Simulation summary

1. orthorhombic CoPd3Ni2 (#38), +1% (001) biaxial strain: DFT-PBEsol cell parameter a 4.340 Å, lattice constant b 2.670 Å, c-axis lattice parameter 13.33 Å, ρ 10.66 g/cc, average nearest-neighbor distance 2.531 Å, shortest Pd–neighbor distance in the first coordination shell 2.518 Å
2. Fe3GaN (Pm-3m): WC volume per atom 10.2 Å^3/atom
3. rhombohedral Ge2BiSb3Te8 (#160), +1.5% (0001) biaxial strain: rev-vdW-DF2 relative change in the (0001) interplanar spacing -1.631 %
4. tetragonal CsScF4 (#119): SevenNet-l3i5 (machine-learned potential) volume per atom 22.4 Å^3/atom
5. trigonal ZnAl2 (#164): DFT-PBEsol (remark: doubtful: the k-mesh, or the interpolation on it, may be too coarse; without LO-TO splitting) highest phonon wavenumber at q = 0 (without LO–TO splitting) 275 cm^-1
6. trigonal Al3AsP2 (#156): PET-OMat-S (machine-learned potential) lowest zone-center optical phonon frequency (negative if imaginary) 74.93 cm^-1
7. Ir4Ni4Ge3Si5 (Pm), +3.6% shear strain between [100] and [001]: DFT-PBEsol mean density of states in a window of roughly ±0.4 eV centred on E_F 0.338 states/eV per atom, strain energy 6.379 meV per atom, shear stress 4.205 GPa
8. hexagonal titanium diboride: BLYP mean density of states in a window of roughly ±0.2 eV centred on E_F 0.138 states/eV per atom
9. La10MnGa3 (P63/mmc): DFT-PBE maximum local spin moment 2.020 μB
10. trigonal PtNiCo3 (#156): DFT-PBEsol ΔH_f 0.23 eV atom⁻¹
11. trigonal CSi3 (#156), under uniaxial strain of -0.5% in the [0001] direction: PET-OMAD-S (machine-learned potential) (remark: without LO-TO splitting) highest phonon wavenumber at q = 0 (without LO–TO splitting) 704 cm^-1
12. monoclinic In2AlSb3 (#9): MACE-MPA-0+D3(BJ) (machine-learned potential) ΔH_f -0.06 eV atom⁻¹
13. hexagonal MgMn6Sn6 (#191), non-spin-polarized: DFT-PBE (remark: doubtful) mean density of states in a window of roughly ±0.4 eV centred on E_F 1.656 states/eV per atom
14. rhombohedral TiBiO3 (#148): optB88-vdW (remark: doubtful: it includes the strain energy of another functional's geometry) ΔH_f -2.43 eV atom⁻¹
15. orthorhombic RbLi2MnO3 (#59): PBE+U maximum local spin moment 3.730 μB
16. Cs2SnPbI6 (P4/m): DFT-PBE cell parameter a 8.791 Å, c-axis lattice parameter 6.455 Å, ρ 4.505 g/cc, average nearest-neighbor distance 3.351 Å